Calculated properties

## RuF(ads) on RuAl(100) with Al termination
RPBE//rev-vdW-DF2 results
remark: the same calculation in rev-vdW-DF2 missed its lab check; some starts fell apart, so it may be short-lived
energy of formation from Ru(s), HF(g) and H2(g): -0.04 eV

## adsorbate-free Ge(001)-(2×1) strained biaxially by −1.5% in the surface plane, reaction BH3(g) → BH2* + H* (dissociative adsorption) at the two atoms of one dimer (bare Ge and bare Ge), 2.48 nm² cell
transition-state theory on RPBE//r2SCAN+rVV10 results
remark: r2SCAN+rVV10 missed its lab check on barriers
common logarithm of the rate constant in s⁻¹ for the adsorbed reactant to cross the barrier at 300 °C: 11.5
common logarithm of the rate constant in s⁻¹ for the adsorbed reactant to cross the barrier at 400 °C: 11.7
common logarithm of the rate constant in s⁻¹ for the adsorbed reactant to cross the barrier at 500 °C: 11.9

## otherwise H-covered Si(001)-2×1, band of the Ge-H stretch of GeH2 bonded to two Si (the lower in wavenumber of 2 such; one mode per cell) at the reacting site before the step Cl* + H* → HCl(g) (with one atom from each of two neighbouring top atoms that aren't dimerised (GeH-Cl and GeH-H); each site atom also has an outer H), 2.4 nm² cell
r2SCAN+rVV10 results
average length of the bonds undergoing the stretching vibration: 1.539 Å
interatomic force constant along the bond axis, from the Cartesian Hessian: 14.8 eV/Å²

## amorphous InGaZnO4 (a-InGaZnO4), Zn atom (bonded to 5 O; 3.82 Å from the defect) at interstitial H (charge -1; as H on metal; nearest metals In at 1.9 Å, In at 1.9 Å, Ga at 2.8 Å, Ga at 2.8 Å and Zn at 3.2 Å)
HSE06 on r2SCAN geometries results
remark: such values missed their lab check; a learned potential made the glass; usually not the lowest form at this charge; includes a lasting rearrangement of the glass
⁶⁷Zn quadrupolar coupling constant C_Q: 18.5 MHz